Calculated properties

[r²SCAN] BaPt4Si4, (100) surface slab, about 13 Å thick, orientation given in the ordered crystal's axes, with iridium in place of the outermost platinum (remark: doubtful): work function = 4.1 eV